Within LAK on r2SCAN geometries, an In atom (neighbours O at 2.08, 2.12, 2.12, 2.14, 2.21 and 2.54 Å; nearest metal Zn at 3.20 Å; 4.69 Å from the defect) at an O vacancy holding one H (charge 0; as H on metal; the missing O was bonded to 2 In and 1 Zn; nearest metals In at 2.1 Å, In at 2.2 Å, Zn at 2.8 Å, In at 3.5 Å and Zn at 3.7 Å) in amorphous In-Zn-O with In:Zn = 2:1 (remark: a learned potential made the glass; it may ionize in a larger cell; this form is never the stable one in HSE06) is found to have a site-projected s spin magnetisation (PAW sphere) of 0.002 electrons, a p-electron spin moment of the atom within its PAW sphere of 0.001 electrons and a l = 2 spin population in the atom's PAW augmentation sphere of 0.001 electrons.
Within HSE06 ΔSCF on r2SCAN+rVV10 geometries, a surface Al atom (bonded to 3 N, and to O of the adsorbate; level with the adsorbate-free surface's top heavy atom; Al-N 1.78 to 1.91 Å, Al-adsorbate O 1.82 Å) beside intact adsorbed Mo(CO)6 on clean AlN(101̄0) surface (at a coverage of 1.08/nm²) (remark: its lab check passed, but had no case like this; its calibration, in a metal, may not carry over; a bond of the surface opens) is found to have an Al 2p3/2 BE (vs. E_vac of the adsorbate-free surface, one-point calibration to experiment) of 77.49 eV.